Computed values

formula  symmetry  system  theory  WF [eV]
CoNiSi$_4$  P4/mmm, no. 123  (101) face, thickness t = 12.3 Å  PBE+rVV10L  4.96